DFT results

monoclinic Li3Na3Cl4I2 (P2/m), (1 1 0) surface, 6.9-Å-thick slab | HSE06@PBE | calculated lowest direct band-gap energy E_dir: 5.057 eV
trigonal Pb3SeTe2 (P-3m1), (10-10) surface, 3.9-Å-thick slab | PBE | average nearest-neighbor distance: 2.935 Å | extent of the slab's atomic coordinates along the surface normal: 2.194 Å | separation of the closest pair of atoms: 2.871 Å